DFT results

Within TASK, an O vacancy near the interface of amorphous La2O3 on amorphous SiO2 (3.1 Å into the amorphous La2O3 from interface 1, at a site bonded to 4 La) (remark: one site in one model; the glass itself may hold the carrier; not converged with the cell's size; a charge may be bound only by the small cell; the same calculation in HSE06 missed its lab check) is found to have a transition level above valence band of amorphous La2O3 (-1/-2) of 4.77 eV.